According to r2SCAN+U, the lithium magnesium vanadium fluoride Li₂Mg₂V₃F₁₂ (P3̄1m) has a volume per atom of 11 Å³ per atom.